First-principles data

1. InGaZnO4 (amorphous), Ga atom (bonded to 5 O at 1.88 to 2.04 Å), quenched sample no. 7, free of defects: LAK on r2SCAN geometries (remark: such values missed their lab check; a learned potential made the glass) ⁷¹Ga quadrupolar coupling constant C_Q -15.6 MHz
2. In-Ga-Zn oxide (amorphous, 4:2:3 metal atomic ratio), Ga atom (bonded to 4 O at 1.82 to 1.85 Å), quenched sample no. 2, free of defects: DFT-r2SCAN (remark: such values missed their lab check; a learned potential made the glass) ⁷¹Ga quadrupolar coupling constant C_Q 6.6 MHz, electric-field-gradient (EFG) asymmetry η 0.81
3. In-Ga-Zn oxide (amorphous, 2:1:1 metal atomic ratio), Ga atom (bonded to 4 O at 1.80 to 1.89 Å), quenched sample no. 5, free of defects: LAK on r2SCAN geometries (remark: such values missed their lab check; a learned potential made the glass) ⁷¹Ga quadrupolar coupling constant C_Q -11.1 MHz
4. In-Ga-Zn oxide (amorphous, 3:1:2 metal atomic ratio), Ga atom (bonded to 5 O; to 4 O without the defect; 3.86 Å from the defect) at interstitial H (charge -1; as a hydroxyl; nearest metals Ga at 2.4 Å, In at 2.6 Å, Zn at 2.7 Å, In at 2.7 Å and In at 2.9 Å): HSE06 on r2SCAN geometries (remark: such values missed their lab check; a learned potential made the glass; metals trap two of the electrons, and in HSE06 such forms are almost never as stable as charge +1; includes a lasting rearrangement of the glass) ⁷¹Ga quadrupolar coupling constant C_Q 10.7 MHz